[rev-vdW-DF2] SiCl2N(CH3)2(a) → N(CH3)2(a) + SiCl2(a), Ti5Si3(0001), Si/Ti termination (remark: the program warned about an electronic state): N-Si distance in the transition state (breaking bond) = 3.04 Å, magnitude of the transition state's imaginary frequency (rigid slab) = 83 cm-1, net Bader charge on the adsorbate in the transition state = -1.24 e, zero-point correction to the forward barrier = -0.08 eV
[rev-vdW-DF2] the reaction SiH3N(CH3)2* → N(CH3)2* + SiH3* on Si-terminated tetragonal WSi2(112) precovered with 4.8 CH3 per nm², 1.24 nm² cell (remark: the layer rearranges into a higher form than its reference, and a lower one may exist): N-Si distance in the transition state (breaking bond) = 2.02 Å, magnitude of the transition state's imaginary frequency (rigid slab) = 38 cm-1, net Bader charge on the adsorbate in the transition state = -0.38 e, zero-point correction to the forward barrier = 0.02 eV